DFT results

BaSrBiTaO6 in R3
functional: AM05
CBM effective mass: 0.62 m_0

RbMg4Sb3 in P4/mmm, No. 123
functional: PBEsol
CBM effective mass: 0.36 m_0

BaSrAsI in R3m, No. 160
functional: PBEsol
CBM effective mass: 0.46 m_0

NaCaAlH6 in F-43m, No. 216
functional: PBEsol
CBM effective mass: 0.51 m_0

Cd4SrO5 in I4/m, No. 87
functional: HSE06
CBM effective mass: 0.22 m_0

BeCd2O3 in Imm2
functional: optB86b-vdW
CBM effective mass: 0.15 m_0

Ge4As3PSe4 in P1, No. 1
functional: r²SCAN+D3(BJ)
remark: doubtful
CBM effective mass: 0.57 m_0

ordered AlTeBr0.5I0.5 in Cm, No. 8
functional: r2SCAN
remark: doubtful
CBM effective mass: 0.36 m_0